DFT results

[GGA-PBEsol] Au2S3I (space group No. 166): density of electronic states g(E) within roughly 0.4 eV on either side of the Fermi level = 0.569 states/eV per atom
[GGA-PBEsol] Sr2HfTaO6 (space group No. 123): density of electronic states g(E) within roughly 0.2 eV on either side of the Fermi level = 0.204 states/eV per atom
[GGA-PBEsol] B3As2Sb (space group No. 156), under uniaxial strain of -2.4% in the [0001] direction (remark: without LO-TO splitting): maximum zone-center phonon frequency (no LO-TO splitting) = 722 1/cm
[rev-vdW-DF2] TaMoSe2Te2 (space group No. 156), +2.4% (0001) biaxial strain: unit-cell parameter a = 3.573 angstrom, c-axis lattice parameter = 13.36 angstrom, mass density = 7.756 g/cc, ⟨d_NN⟩ = 2.660 angstrom, smallest first-neighbour distance of molybdenum = 2.591 angstrom, longest Mo–X distance (X = first-shell neighbor) = 2.751 angstrom
[LDA] AlPbO2 (space group P63/mmc) (remark: doubtful: it includes the strain energy of another functional's geometry): ΔH_f = -1.46 eV per atom
[GGA-PBE] AgCuCoSn (space group No. 216), P = 2.5 GPa (remark: doubtful): net magnetic moment μ = 0.16 Bohr magnetons per atom
[GGA-PBEsol] BAlN2 (space group No. 156): computed min. direct gap = 4.989 eV
[rev-vdW-DF2] 1T-TaSe2, +1% (0001) biaxial strain: lattice strain perpendicular to the (0001) planes = -0.618 %
[LDA] GeVCSn (space group No. 156) (remark: doubtful): cell volume per atom = 17.7 Å³/atom
[GGA-PBE] Pb4Nb2O9 (space group No. 164): average electron effective mass = 0.67 m_0
[MACE-MPA-0 (machine-learned potential)] TiC3O8 (space group C2/m): lowest optical-branch frequency at the BZ center (negative for an imaginary mode) = -714.9 1/cm
[SevenNet-l3i5 (machine-learned potential)] TaAl2 (space group No. 65): cell volume per atom = 16.3 Å³/atom